Calculated properties

Ba2HfTiSe6 [Cm] / DFT-HSE06 / calculated band-gap energy 0.49 eV